Calculated properties

Crystal & Space group & Case & Theory & Remark & Result \\
\hline
InSnI3 & C2/m & - & PET-OMAD-S+D3(BJ) (machine-learned potential) & doubtful: it relaxed to a cell whose proportions differ from the given one's by over 8% & frequency of the lowest Γ-point optical mode (negative values denote imaginary frequencies) 23.66 cm⁻¹ \\
(101)-oriented Co$_{2}$CuPt$_{3}$ surface & P4/mmm & 10.4 Å film & HSE & - & workfunction 4.6 eV \\
Mg$_{2}$Ni$_{9}$Sc & R$\bar{3}$m & lithium incorporated on the magnesium sublattice (Li$_\text{Mg}$), 1 in 6 & r²SCAN & - & lattice parameter along the a axis 4.729 angstrom; lattice parameter c 23.36 angstrom; mean dopant–neighbour distance over the 15 closest atoms 2.806 angstrom; change in average atomic volume -0.448 % \\
Ga$_{2}$Mg$_{6}$Mn & - & thin film exposing the (10$\bar{1}$0) face, about 14 Å thick (on the ordered crystal's own axes), with Al for the outermost Ga & LDA & - & density of states N(E) averaged over approximately E$_{F}$ ± 0.2 eV 0.592 states/eV per atom; near-E$_{F}$ spin polarization -37.07 %; maximum spin magnetic moment on a single atom 3.822 μB \\
(10$\bar{1}$0)-oriented CoCuRu surface & P$\bar{3}$m1 & 8.9 Å film & HSE12 & - & magnetic moment 1.1 Bohr magnetons per atom \\
USiS & P4/nmm & (100) surface, 9.3 Å film & LDA & doubtful: it includes the strain energy of another functional's geometry & γ$_{surf}$ 1.8 J m⁻² \\
ISi$_{2}$Te$_{2}$ & P$\bar{1}$ & - & LDA & doubtful: it includes the strain energy of another functional's geometry & enthalpy of formation -0.1 eV per atom \\
(11$\bar{2}$0)-oriented CrFrSe$_{2}$ surface & R3m & 3.9 Å film & revTPSS & - & magnetic moment 0.8 Bohr magnetons per atom \\
Al$_{2}$In$_{2}$N$_{3}$Sb & Pm & neutral indium vacancy defect (v$_\text{In}$) (site 2 of 4), 32-atom cell & HSE & doubtful & density of states N(E) averaged over approximately E$_{F}$ ± 0.4 eV 0.103 states/eV per atom \\
Pd6NiCu & C2/m & neutral Pd vacancy (next to 3 Cu, 1 Ni and 8 Pd), 32-atom cell & WC & doubtful & total spin moment m$_{s}$ of the cell 8.651 μB \\
Cs$_{3}$I$_{5}$Mn & I4/mcm & - & vdW-DF-cx & - & maximum spin magnetic moment on a single atom 4.391 μB \\
CrMoO$_{6}$V$_{2}$ & R3 & aluminum incorporated on the molybdenum sublattice (Al$_\text{Mo}$), 1 in 4 & SOGGA & not the ground state; doubtful & total spin moment m$_{s}$ of the cell 19 μB; maximum spin magnetic moment on a single atom 2.649 μB \\
Ru$_{4}$ScZr$_{3}$ & R$\bar{3}$m & - & r²SCAN & - & density of states N(E) averaged over approximately E$_{F}$ ± 0.4 eV 0.287 states/eV per atom \\
(110)-oriented GaPd$_{4}$Y$_{5}$ surface & P4/mmm & 4.9 Å film & GGA-PBEsol & - & γ$_{surf}$ 1.1 J m⁻² \\
Au6Ag2Zn3 & C2/m & - & r²SCAN & doubtful: the k-mesh, or the interpolation on it, may be too coarse & lattice parameter along the a axis 9.736 angstrom; unit cell dimension b 3.587 angstrom; lattice parameter c 10.86 angstrom \\
Ti2Bi & I4/mmm & (100) surface, 10.2 Å film & r²SCAN & - & workfunction 4.0 eV \\
(001)-oriented AsBaCu surface & P2$_{1}$3 & 9.9 Å film & HSE & - & calculated band gap 1.4 eV \\
(10$\bar{1}$0)-oriented AgCu$_{2}$Pd$_{3}$ surface & P$\bar{3}$m1 & 4.7 Å film & r2SCAN+SOC & - & calculated band gap 0.0 eV \\
NbW3Te8 & - & sheet & GGA-PBEsol & doubtful: the cell and its end members may not have kept one structure & alloy formation energy referenced to the corresponding WTe$_{2}$ and NbTe$_{2}$ sheets 0.020 meV per atom \\
GaLaPd$_{2}$ & R$\bar{3}$m & - & r²SCAN & - & lattice parameter along the a axis 4.415 angstrom; lattice parameter c 14.73 angstrom; density ρ 8.444 g cm⁻³; average nearest-neighbour interatomic distance 2.734 angstrom; shortest interatomic distance 2.622 angstrom \\
ordered Ti$_{3}$In$_{0.5}$Ga$_{0.5}$O & Amm2 & - & r²SCAN & - & average bond length from In to its 8 closest atoms 2.838 angstrom \\
NbTa$_{6}$ & C2/m & - & r2SCAN+SOC & - & density of states N(E) averaged over approximately E$_{F}$ ± 0.2 eV 1.308 states/eV per atom \\
Hf3Ti2S10 & - & P substituting for S (site 3 of 5) in a sheet, 1 in 20 & HSE & doubtful & workfunction 6.5 eV \\
ordered In$_{0.25}$Al$_{0.75}$As$_{0.5}$Sb$_{0.5}$ & R3m & - & MACE-MPA-0+D3(BJ) (machine-learned potential) & without LO-TO splitting & top zone-centre optical mode 354 cm⁻¹ \\